Calculated properties

* Hf3NiAl2N [Fd-3m]: DFT (r2SCAN) reflectance at 450 nm 43 %, reflectance at 550 nm 45 %, reflectance at 633 nm 51 %, reflectance at 650 nm 51 %
* BaMg2Ag4Al [R-3m]: DFT (r2SCAN) reflectance at 450 nm 71 %, reflectance at 550 nm 59 %, reflectance at 633 nm 57 %, reflectance at 650 nm 60 %